[HSE] Si-I, complex of substitutional Sb and substitutional C, net spin 1 μB at charge 0 and 0 μB at charge -1 (remark: such values missed their lab check): emission bandwidth at 0 K for hole capture by a center of charge -1 = 0.17 eV
[HISS] zinc-blende GaAs (F-43m), Si on As's site next to a vacancy of Ga, net spin 0 μB at charge -2 and 1 μB at charge -3 (remark: the pair isn't bound at some charges; such values missed their lab check): spectral width of the emission at T = 0 K (e⁻ capture, initial q = -2) = 0.14 eV, emission bandwidth at 0 K for hole capture by a center of charge -3 = 0.13 eV